Calculated properties

formula & symmetry & case & method & volume [Å³/atom] \\
\hline
TaW & Cmmm & -2.4% biaxial strain in the (100) plane & EAM (force field) & 16 \\